Simulation summary

DFT-PBEsol predicts that SnSiO4 [#113] has an energy of formation of -2.19 eV/atom.
MACE-MPA-0 (machine-learned potential) predicts that the hafnium niobium carbide HfNbC2 [#187] has a volume of 13.6 Å³/atom.
DFT-r2SCAN predicts that a nanosheet of zirconium(IV) sulfide (ZrS2) (untwisted bilayer, S over a subsurface S site of the other layer) has an ionization energy of 6.69 eV.
DFT-PBEsol predicts that CrFe [Pm-3m] (1 + 1 superlattice) has a bulk modulus of 254 GPa.